First-principles data

A freestanding sheet of Zr2VWSe8 (in-plane strain: +2.4%, biaxial) was studied in PBE (remark: not the ground state), where its DOS near E_F (about ±0.2 eV) equals 0.620 states/eV per atom, its spin polarization near the Fermi level equals 38.11 % and its maximum local spin moment equals 1.655 μB.
A sheet of WTaTe4 was studied in RPBE, where its DOS near E_F (about ±0.2 eV) equals 0.290 states/eV per atom.
A sheet of PtMoTe4 was studied in PBE, where its DOS near E_F (about ±0.2 eV) equals 0.668 states/eV per atom, its spin polarization near the Fermi level equals -5.17 % and its maximum local spin moment equals 0.559 μB.
CsCl-type RuSi in Pm-3m (-1.5% biaxial strain in the (110) plane) was studied in PBEsol, where its DOS near E_F (about ±0.2 eV) equals 0.109 states/eV per atom, its elastic strain energy equals 8.402 meV atom⁻¹ and its ⟨σ_∥⟩ (tension positive) equals -7.410 GPa.